Calculated properties

At the HSE06 on r2SCAN geometries level, the Ia-3 phase of In2O3 with rhenium incorporated at 3.12% of its indium sites (9.5×10²⁰ dopants per cm³) (r2SCAN cell dimensions of the dopant-free crystal, periodic neutral dopants on 6-coordinate sites with O ligands, local point group -3, spin-orbit effects excluded) (remark: not checked against measurements) shows a calculated average majority-spin in-gap impurity band energy relative to the VBM of 1.33 eV, a calculated lower edge of the spin-up (majority) impurity band in the bandgap relative to E_V of 1.19 eV, a calculated highest energy of the dopant-induced gap band in the majority spin channel with respect to the VBM of 1.39 eV, an occupation of the spin-up (majority) impurity band in the bandgap of 100 %, a weight of the majority-spin in-gap impurity states on the Re site of 64 % and a total projected weight on Re's neighbors of the in-gap impurity states in the majority spin channel of 20 %. At the TASK level, a near-interface V_O at Si(001)/SiO2, interface model 3 (interface 1, depth 0.4 Å into a-SiO2, 2 silicon neighbors) (remark: one site in one model; a metastable level in HSE06; the same calculation in HSE06 missed its lab check) shows a (+2/+1) charge transition level above the Si VBM of 0.06 eV. At the HSE06 on r2SCAN geometries level, an O atom (bonded to 2 In and 2 Zn; 3.34 Å from the defect) at an O vacancy (charge +2; the missing O was bonded to 3 In and 1 Zn; nearest metals Zn at 1.8 Å, In at 2.5 Å, In at 2.7 Å, In at 2.7 Å and Zn at 3.0 Å) in non-crystalline In-Zn oxide of metal composition In:Zn = 1:1 (remark: such values missed their lab check; a learned potential made the glass; includes a lasting rearrangement of the glass) shows a ¹⁷O quadrupole coupling C_Q (eQV_zz/h) of -2.98 MHz. According to DFT-HSE06, a Li_{Ga}-Ti_{Ga} pair in monoclinic Ga2O3 (charge +2, spin 3/2, on the Ga site with 4 O at a mean 1.84 Å and the Ga site with 6 O at a mean 2.00 Å, about Cs symmetry, nucleus: Ga with 6 O at 1.93 to 2.05 Å, 2.03 Å from the atom with the most spin, mean of 2 alike) (remark: the ground state is unsure; the isotropic part lacks core polarization) has a ⁶⁹Ga isotropic hyperfine coupling of -20.9 MHz and a ⁶⁹Ga anisotropic hyperfine parameter b (A∥ = a + 2b) of -0.24 MHz. At the DFT-PBEsol level, an ordered substitutional alloy with Sc occupying 1/4 of the Ga sites in GaN in P63mc, #186 (wurtzite-derived Ga3ScN4 cell in P3m1, no net charge, (0001) planes fully occupied by scandium, shear loading along [-12-10] on (10-10), relaxed so that only the applied shear stress remains) (remark: not checked against measurements; a metastable form, as the cell has a lower one with no load; earlier instabilities weren't tested) shows a theoretical shear strength at the first true-stress peak of 12.8 GPa, a shear strain (engineering) at peak stress of 22.5 % and a relative change in ideal shear strength τ_max vs. the pure host of -33.4 %. At the r2SCAN+rVV10 level, the band of the antisymmetric deformation of CH3 bonded to Si (6 modes per cell) at the reacting site before the step O-SiMe3* + InMe3 → O-InMe2* + SiMe4 (earlier: SiMe3(NMe2) binds at O-H and loses NMe2 as HNMe2) on α-cristobalite SiO2(101) slab bearing 4.9 single silanols (≡Si-OH) per square nanometer of surface (1.6 nm² surface cell) (remark: not checked against measurements) shows an infrared band strength per cell for out-of-plane polarisation of 9.0 km/mol. According to ωB97M-V//ωB97X-D3(BJ), the gas-phase protolysis Co(Me-amd)2 + N2H4 → Co(Me-amd)(NH2NH) + HMe-amd (HMe-amd: N,N'-dimethylacetamidine, Me-amd: N,N'-dimethylacetamidinate) has a κ_Eckart (highest TS, 100 °C) of 1, a κ_Eckart (highest TS, 200 °C) of 1, a κ_Eckart (highest TS, 300 °C) of 1 and a κ_Eckart (highest TS, 400 °C) of 1. At the PBEsol on HSE06 geometries level, a Nb_{Zr}-F_{i} pair in m-ZrO2 (charge +1, spin 1/2, about C1 symmetry, nucleus: F with 2 O at 2.11 to 2.36 Å and 3 Zr at 2.25 to 2.44 Å, part of the defect, 2.11 Å from the atom with the most spin) (remark: a lower, rearranged state exists) shows a net spin within the atom's Voronoi cell of 0.104 electrons. At the PBEsol on HSE06 geometries level, Ir_{Sn} in tetragonal rutile SnO2 (charge +1, spin 1, about D2h symmetry, nucleus: Sn with 6 O at 2.06 to 2.08 Å, 5.87 Å from the atom with the most spin, mean of 4 alike) (remark: the isotropic part lacks core polarization) shows an isotropic component of the tin-119 hyperfine tensor of 2.60 MHz and an anisotropic ¹¹⁹Sn hyperfine coupling constant b (A∥ = a + 2b) of -0.51 MHz. According to DFT-r2SCAN, one impact of a neutral 50 eV Ar atom on chlorinated monoclinic HfO2(-111) (2.3 terminal Cl nm⁻², 6.9 bridging Cl nm⁻²) (incident along the surface normal, on a trajectory passing 0.48 Å from the Cl atom 1.1 Å above the top and 1.72 Å from the Hf atom 0.6 Å below the top, substrate at 0 K) (remark: not checked against measurements; one trajectory, not a mean) has an E_final − E_initial (relaxed slab + outgoing species at rest vs. untouched slab + free projectile) of 2.12 eV. At the HISS + transition-state theory with a kT/h prefactor level, V_O near the a-SiO2/1L-MoS2 interface (8.0 Å into the amorphous SiO2 from interface 1, total charge +1, reaction: Si-H-Si → Si-Si + H on a nearby anion) (remark: one path at one site in one model; may include a change elsewhere in the stack; not checked against measurements) shows a log10(k_forward [s⁻¹]), ZPE included, at 125 °C of -20.9 and a log10(k_forward [s⁻¹]), ZPE included, at 400 °C of -6.8. According to DFT-HSE06, a Ca_{Al}-Cu_{i} pair in α-Al2O3 in R-3c, #167 (charge +1, spin 1/2, about C1 symmetry, nucleus: O with 1 Cu at 1.86 Å, 3 Al at 1.87 to 2.08 Å and 1 Ca at 2.31 Å, 1.86 Å from the atom with the most spin) has a principal component of A(¹⁷O) with the smallest absolute value of -17.9 MHz, an intermediate-magnitude principal value of the ¹⁷O hyperfine tensor of -18.1 MHz, a largest-magnitude principal value of the ¹⁷O hyperfine tensor of -76.7 MHz and a core-polarisation term of the isotropic ¹⁷O HFCC of 15.3 MHz.